Computed values

[DFT-r2SCAN] Ca3Pu2TaN6 (C2/m, no. 12): sizes of spin moments (with spin-orbit coupling, Pu) = 3.73 μB, net spin moment (with spin-orbit coupling) = 8.64 μB per formula unit
[DFT-r2SCAN] ordered BaCu2Sb1.5As0.5 (P-4m2, no. 115): states at the Fermi level = 0.34 per eV per atom
[DFT-r2SCAN] LuGa (Cmcm): elastic constant (C11) = 125 GPa, elastic constant (C12) = 44.5 GPa, elastic constant (C13) = 59.5 GPa, elastic constant (C22) = 169 GPa, elastic constant (C23) = 40.0 GPa, elastic constant (C33) = 134 GPa
[DFT-r2SCAN] Ta4AlB (P4/mcc, no. 124): electrons per atom (filled shells, Ta 5d) = 4.0, band centre from the Fermi level (filled shells, Ta 5d) = -2.23 eV, electrons per atom (filled shells, Al 3p) = 2.4, band centre from the Fermi level (filled shells, Al 3p) = -3.16 eV, electrons per atom (filled shells, B 2p) = 2.6, band centre from the Fermi level (filled shells, B 2p) = -3.54 eV
[DFT-r2SCAN] ordered Cd0.75Zn0.25O (Pmn21, no. 31): bulk over shear modulus = 5.59, longitudinal sound speed = 4.73 km/s, transverse sound speed = 1.80 km/s, mean sound speed = 2.04 km/s, Debye temperature = 246 K, minimum lattice thermal conductivity = 0.76 W/(m K)
[r²SCAN+rVV10] Rb2RhCl4F2 (C2/m, no. 12): magnetisation = 0.054 T
[DFT-r2SCAN] La4Zn3Al (R-3m): colour CIELAB (L*) = 83, colour CIELAB (a*) = -3, colour CIELAB (b*) = -2, colour CIELAB (C*) = 4
[DFT-r2SCAN] Ba2BeH6 (P-3m1, no. 164): electron density of states mass = 0.83 m_e, effective density of conduction states at 300 K = 1.9e+19 per cm³, distance to the next conduction band = 1.43 eV, hole mass = 0.62 m_e, hole density of states mass = 2.5 m_e, effective density of valence states at 300 K = 1e+20 per cm³
[DFT-r2SCAN] MnNi9Sb2 (P4/mmm, no. 123): site moments (Mn) = 3.66 μB
[DFT-r2SCAN] Y4AuC2 (Cmcm, no. 63): largest spin moment within a sphere = 0.11 μB
[r²SCAN+rVV10 shifted to the HSE06 gap] In2ZrBr4Cl2 (C2/m): refractive index at long wavelengths = 2.20, electronic permittivity = 4.86, refractive index at 589 nm = 2.33, birefringence at long wavelengths = 0.067, birefringence at 589 nm = 0.100, Abbe number = 11
[DFT-r2SCAN] YMn2CP (Cmcm, no. 63): largest spin moment within a sphere = 2.40 μB, best other order less best altermagnet = -135 meV per magnetic atom